Computed values

## α-quartz SiO2 (space group P3221), P on Si's site next to interstitial H, net spin 0 μB at charge 0 and 1 μB at charge -1
DFT-HSE06 results
remark: one charge is never the lowest (negative U); from an extrapolated curve; such values missed their lab check
reorganization energy in charge state -1, from the optimized geometry of charge state 0: 3.18 eV

## zinc-blende InP (space group F-43m), Bi on In's site, net spin 1 μB at charge +1 and 0 μB at charge 0
r²SCAN + one-dimensional multiphonon theory with HSE06 coupling results
remark: other routes probably dominate; such values missed their lab check badly, and real capture can be far faster
electron-capture cross section of the +1 charge state at 300 K, direct multiphonon process: 2.6e-16 cm²
hole capture cross-section σp at 300 K via direct multiphonon emission, defect charge q = 0 before capture: 1.2e-21 cm²

## amorphous phase of In-Ga-Zn-O with 5:1:6 cation stoichiometry, In atom (bonded to 5 O; 3.86 Å from the defect) at interstitial H (charge +1; as a hydroxyl; nearest metals Zn at 2.4 Å, Ga at 2.6 Å, Zn at 2.6 Å, Zn at 2.7 Å and In at 2.8 Å)
DFT-r2SCAN results
remark: not checked against measurements; a learned potential made the glass; without the cell's charged background, about 0.2 eV higher per unit of positive charge; with the core hole its sign may differ
initial-state In 1s core-level binding energy shift relative to the In average in the defect-free film: 0.13 eV
change in the atom's initial-state In 1s binding energy on introducing the defect: 0.03 eV

## amorphous InGa3Zn2O8 capped with amorphous Al2O3, O atom (bonded to 1 Al at 1.78 Å, 1 Ga at 1.88 Å and 1 In at 2.23 Å; 2.0 Å from the defect's centre; 0.5 Å into the amorphous InGa3Zn2O8 from the interface) at an O vacancy (charge 0; 0.2 Å into the amorphous InGa3Zn2O8 from the interface) in a stack
DFT-HSE06 results
remark: one small model of the interface
q_O (IAO, ground state): -0.84 e

## zinc-blende GaP, defect pair of a substitutional cadmium impurity at the gallium site and the gallium vacancy, lowest-energy configuration for each charge state
DFT-HSE06 results
remark: the pair may not be bound; not checked against measurements
minimum dE_f/dε over defect orientations for biaxial tensile strain in the (001) plane, q = -4, EF at the VBM: 4 meV/%
maximum dE_f/dε over defect orientations for biaxial tensile strain in the (001) plane, q = -4, EF at the VBM: 25 meV/%
lowest slope of formation energy vs. tensile strain among defect orientations, uniaxial stress along [110], charge -4, Fermi level at the valence band maximum: 0 meV/%
maximum strain derivative of the defect formation energy over orientations, uniaxial tension along [110], charge state -4, Fermi level at the VBM: 17 meV/%

## Ru substituting for Co at the coincidence interface of B20 CoSi(001) with Ti-terminated TiN(111), one solute atom per 1.15 nm², with TiN strained 1.5% and -2.4% to fit a 6:15 surface-cell match at 0° rotation
DFT-r2SCAN results
remark: not checked against measurements; an idealized interface, with no sites tried inside the TiN; r2SCAN probably overstates its magnetism; the host has moments that may be an artifact; the interface was relaxed in a higher electronic state
solute segregation energy to the energetically preferred site from a substitutional site in bulk CoSi (negative if bound): -0.83 eV

## amorphous Si44O66 cell representing SiOₓ at x = 1.5, reaction Si-O + NH3 → Si-NH2 + H-O of one molecule with one Si-O bond, at one 1.64 Å bond picked for a low transition state, with the attacked Si bonded to 3 O and 1 Si, and the leaving O to 2 Si at an angle of 141° to the bond, at the transition state
r²SCAN+rVV10 results
remark: the glass is a bond-switching model
Bader charge on the attacked Si atom: 2.27 e
Bader effective charge of the departing O atom: -1.52 e
net atomic charge of the molecule's N from Bader analysis: -1.54 e
transferred-H Bader charge: 0.58 e

## reaction Ir(C2H4)2(Cp)* → Ir(C2H4)(Cp)* + C2H4* on Ir(211) precovered with 5.5 H per nm², 1.82 nm² surface supercell
RPBE//rev-vdW-DF2 results
remark: the clean surface was searched harder than the layer; the clean surface's value is doubtful
ΔEa,app (covered − clean), with gas-phase reference states: 2.16 eV

## EtSH adsorbed on hydroxylated tetragonal SrTiO3(001), SrO-ended, with 3.3 OH that bridge two Sr and 3.3 lattice OH per nm², coverage 0.83 per nm², reacted: split into C2H5S (on Sr) and H (on O), 1 S-H bond opened
HSE06-D3//r²SCAN+rVV10 results
remark: not checked against measurements; the real surface's reconstruction is left out; the surface is metastable, as it has a lower form; other products may be lower
reactive adsorption energy from the gas (negative if exothermic): -1.45 eV

## hydrogenated a-C containing 36 atom % H (C96H54 supercell), reaction C=C + NH3 → C(NH2)-CH of one molecule with one C=C bond, search over bonds of this kind, lowest result
r²SCAN on r²SCAN+rVV10 geometries results
remark: barely checked against measurements; the glass is a bond-switching model; probably about 0.2 eV too low, to judge by coupled cluster on molecules
transition state energy ETS (referenced to the free gas and pristine glass): 1.90 eV

## substitutional Nb at a top-layer Ni site of the Ni-terminated δ-Ni2Si(100) surface, unit cell with b < a < c
rev-vdW-DF2 results
remark: this method missed its lab check on pure metals
energy of segregation from the corresponding site 4.4 Å deep to this site (negative if favorable): 0.26 eV

## amorphous In-Ga-O with In:Ga = 2:1, In atom (bonded to 6 O; 2.76 Å from the defect) at two interstitial H from a split H2 (charge 0; as one H on metal and a hydroxyl; the metals nearest to either H are In at 1.7 Å, Ga at 2.5 Å, In at 2.7 Å, In at 2.8 Å and In at 3.0 Å)
HSE06 on r²SCAN geometries results
remark: such values missed their lab check, which had only other elements; a learned potential made the glass
QCC C_Q for In-115: -271 MHz